First-principles data

## Ti7TaC8 [No. 225]
r2SCAN meta-GGA results
NN Ti–C separation: 2.16 angstrom
NN Ta–C separation: 2.18 angstrom

## ZnB9N (10-11) surface [No. 166], terminated by 3 B over B
r2SCAN meta-GGA results
perpendicular relaxation of the outermost boron atoms away from the slab's central plane: -0.26 angstrom

## Ca3Ti2O7 [No. 36], Ti-on-Ca antisite defect (Ti_Ca), site 8b at 0.19 0.24 0.08, in the growth that favours it most
r²SCAN with HSE06 band edges results
remark: further charges may be stable
formation energy with the Fermi level at midgap: -2.91 eV

## AgVO3·H2O [No. 62], H vacancy (Vac_H)
r²SCAN+rVV10 with HSE06 band edges results
remark: further charges may be stable
unpaired electron count at charge 0: 1
unpaired electron count at charge -1: 0.00